At the HSE06 ΔSCF on r²SCAN geometries level, Sb on Al's site in alpha-Al2O3 in R-3c (charge +2, atom: Al with 6 O at 1.80 to 2.10 Å, 2.8 Å from the defect) (remark: such values missed their lab check, which had only other elements) shows an Al 2p binding energy shift with respect to the pristine bulk of 1.22 eV.